Calculated properties

Formula & Case & Method & Remark & Mean H-Cl ICOHP (added H bonded to 1 Cl) [eV] & Mean H-Cl bond order ICOBI (added H bonded to 1 Cl) \\
\hline
α-Al2O3(0001) bearing 15.3 bridging OH groups per nm², after uptake of 5.8 HCl per nm² & lateral cell area of 1.37 nm² & r2SCAN+rVV10 & from a provisional projection & -7.12 & 0.79 \\